DFT results

| Compound | Case | Functional | d_min(Nb–O_ligand) [angstrom] | Longest niobium–oxygen bond length to the ligand [angstrom] | Nb–O distance (terminal oxo) [angstrom] | Length of the Nb–O(H) bond [angstrom] | r_min(Nb–O_water) [angstrom] | Largest Nb–Ow bond distance [angstrom] |
|---|---|---|---|---|---|---|---|---|
| [NbO(H₃SiO₄)₂(OH)(H₂O)₂] dissolved in water | distorted octahedral, singlet, ligand bound by 2 O, protonated at O ×6; ligand, in any protonation state: silicate | B3LYP-D4/C-PCM with no outer waters | 1.949 | 1.977 | 1.731 | 1.986 | 2.251 | 2.480 |